First-principles data

compound; system; method; remark; result
Si(100)-(2×1) with the dangling bond of each dimer atom saturated by H; "band of the C-C stretch of CH3 bonded to C (the 3rd highest in wavenumber of 3 such; 2 modes per cell) at the reacting site after the step Si-H* + Mo(NtBu)2(NMe2)2 → Si-Mo(NtBu)2(NMe2)* + HNMe2, A_cell = 1.2 nm²"; DFT (PBEsol); "not checked against measurements; the product may have lower forms; rough, from few k-points"; infrared intensity (per cell, summed over both in-plane directions) 25 km/mol
alpha-cristobalite SiO₂ (101) surface carrying 4.9 × 10¹⁴ single silanols/cm²; "band of the O-H stretch of hydrogen-bonded OH bonded to Si (the higher in wavenumber of 2 such; one mode per cell) at the reacting site before the step Ta-O-H* + HfCl4 → Ta-O-HfCl3* + HCl (earlier: TaCl5 binds at O-H and loses Cl as HCl, then H2O replaces the grafted group's Cl with OH, releasing HCl (four times)), A_cell = 1.6 nm²"; DFT (PBEsol); "not checked against measurements; rough, from few k-points"; infrared intensity (per cell, summed over both in-plane directions) 790 km/mol
hydroxylated (001)-oriented monoclinic HfO₂ surface with 7.6 × 10¹⁴ bridging OH/cm²; "band of the bend of OH bonded to two Hf (the highest in wavenumber of 3 such; 3 modes per cell) at the reacting site before the step O-H* + MoO2Cl2 → O-MoO2Cl* + HCl, A_cell = 1.1 nm²"; r2SCAN+rVV10; not checked against measurements; infrared intensity (per cell, field normal to the surface) 2.5 km/mol
pristine Ir(111); "band of the rock of CH3 bonded to N (mixed with the antisymmetric deformation of CH3 bonded to N; the highest in wavenumber of 3 such; 4 modes per cell) at the reacting site after the step Ti(NMe2)4 → Ti(NMe2)3* + NMe2*, A_cell = 1.0 nm²"; DFT (PBEsol); "not checked against measurements; the product may have lower forms"; infrared intensity (per cell, field normal to the surface) 5.2 km/mol